a 4-atom Co cluster on Si(111), with one CH3 on each top Si atom, lowest form found, unreacted with the surface by rev-vdW-DF2 (remark: the same calculation in r2SCAN+rVV10 missed its lab check; may include a change of the surface itself; an atom lies within the surface; rests on an intact structure that is metastable against reacting with the surface; the flat form isn't level) -> formation energy per atom with respect to bulk metal 1.62 eV, average binding energy per atom of the supported cluster, free-atom reference (positive = bound) 3.55 eV, energy to split into supported clusters of 2 and 2 atoms -1.16 eV